Simulation summary

Calculations on silicon carbide (SiC) in P3m1 with LAK yield a median optical excitation energy of 8.452 eV. Calculations on the neutral Sn vacancy (site 1 of 2) in TaTi$_2$Sn$_2$Se$_{10}$ in P3m1 (45-atom cell, from the pure elements) with rVV10 yield an energy of formation of 3.22 eV.